DFT results

Formula, Method, Work of separation [J/m2]
"TiN on 2.2 nm HfO2 and 0.7 nm SiO2, cap plane with 3 Sc, second plane with 2 O", DFT (PBEsol), 3.54